Simulation summary

Ag2Br2F in No. 62 by r²SCAN → imaginary part of the interband dielectric function at 0.5 eV 47, imaginary part of the interband dielectric function at 0.75 eV 19, imaginary part of the interband dielectric function at 1 eV 6.5, imaginary part of the interband dielectric function at 1.25 eV 4.1, imaginary part of the interband dielectric function at 1.5 eV 2.4, imaginary part of the interband dielectric function at 2 eV 1.3
Ba2O3Sr in No. 70 by r²SCAN → occupation n_5p per Ba atom 5.9, occupied Ba 5p band center relative to the valence band maximum -10.91 eV, occupation n_2p per O atom 5.4, occupied O 2p band center relative to the valence band maximum -0.87 eV
CuS3ScSr in No. 12 by r²SCAN → me* (DOS) 0.58 m_0, conduction-band effective DOS at 300 K 1.1e+19 per cm³, energy difference between the first and second conduction bands 0.54 eV, hole mass 0.84 m_0, hole density-of-states effective mass 1.3 m_0, effective valence band density of states (300 K) 3.6e+19 per cm³
Cl8Hg2PdRb2 in No. 12 by r²SCAN + SOC → spin splitting ΔEVB 0.00 meV, valence-band spin-splitting constant 0.00 eV Å, CB spin splitting 0.00 meV, SOC-induced spin-splitting parameter α (conduction band) 0.00 eV Å